Calculated properties

Task: estimate the HSE06 result for BaSbO3 (C2/m, #12).
Answer: mean atomic volume 15.2 Å³ per atom

Task: estimate the HSE06 result for In3AsSb2 (Cm) (+1.6% uniaxial strain along [010]).
Answer: density of electronic states g(E) within roughly 0.2 eV on either side of the Fermi level 0.337 states/eV per atom

Q: What does MS-B86bl give for Bi3Al4Sb (I4mm, #107) (remark: doubtful: it relaxed to a cell whose proportions differ from the given one's by over 8%)?
A: The mean atomic volume is 30.0 Å³ per atom.

Task: estimate the optB88-vdW result for MoPbBa2O6 (I4/m, #87) (remark: doubtful).
Answer: CBM effective mass 1.85 m₀